Within vdW-DF-cx, ordered W$_{0.75}$Mo$_{0.25}$Te$_{2}$ (space group P-6m2) (remark: doubtful) is found to have a hole effective mass m$_{h}$* harmonically averaged over directions of 0.508 m₀.